Crystal, Space group, Functional, Heat of formation [eV atom⁻¹]
FeCo3Ni8, P-31m, MACE-MPA-0 (machine-learned potential), 0.0